Computed values

| compound | system | method | remark | result |
|---|---|---|---|---|
| B on Si's site with added H near the interface of Si3N4 on Si(001) | 9.3 Å into the Si from interface 1 | HISS | one site in one model; not checked against measurements | energy required to remove the H atom to a free neutral atom at fixed defect charge -1 1.16 eV; binding energy relative to an isolated H atom with the Fermi level at the Si valence band maximum (positive = bound) 2.74 eV; H detachment energy to a free atom (electron chemical potential at Si midgap, positive if bound) 2.04 eV; Eb vs. free H atom (EF = EC of Si, positive if bound) 1.34 eV |
| an O vacancy with added H near the interface of amorphous La2O3 on amorphous SiO2 | 3.1 Å into the amorphous La2O3 from interface 1 | HSE06 hybrid DFT | one site in one model; a lower structure may be missing; the passivant doesn't stay bonded at the defect; includes a wider rearrangement of the stack; its depth differs with its charge; not checked against measurements | energy required to remove the H atom to a free neutral atom at fixed defect charge +2 1.79 eV |
| V_O with added H near the a-ZrO2/a-Al2O3 interface | 5.2 Å from interface 1 on the amorphous Al2O3 side | r2SCAN meta-GGA | one site in one model; includes a wider rearrangement of the stack; not checked against measurements | energy required to remove the H atom to a free neutral atom at fixed defect charge +1 4.27 eV; H binding energy with EF at midgap of a-ZrO2 (free-atom reference, positive = bound) 4.02 eV |
| Si dangling bond (backed by three O) with added H near the interface of SiO2 on Si0.5Ge0.5(001) strained to Si | 3.2 Å from interface 2 on the amorphous SiO2 side | HSE06 hybrid DFT | one site in one model; a lower structure may be missing; this method missed its lab check | energy required to remove the H atom to a free neutral atom at fixed defect charge 0 4.24 eV; binding energy relative to an isolated H atom (positive if bound) with the Fermi level at the valence band maximum of Si0.5Ge0.5 4.24 eV; E_bind(H) (isolated-atom reference, exothermic positive, EF at midgap of Si0.5Ge0.5) 4.24 eV; binding energy relative to an isolated H atom with the Fermi level at the conduction band minimum of Si0.5Ge0.5 (positive = bound) 4.24 eV |